At the r2SCAN molecular dynamics level, a recoiling O atom in HfO2 (monoclinic baddeleyite structure, axes a < b < c, β = 99°, bonded to 4 Hf, 192-atom cell at 0 K, kicked along [1 0.58 -0.25], 31° from pointing at a bonded neighbour, on a line that passes 1.0 Å from the O atom 2.8 Å ahead) (remark: this method missed its lab check in oxides; from the kinematics of one head-on collision with a free atom) shows a lowest Xe ion impact energy that can deliver the threshold recoil for any residual damage of 88.3 eV and a threshold electron energy for any lasting knock-on damage of 207 keV.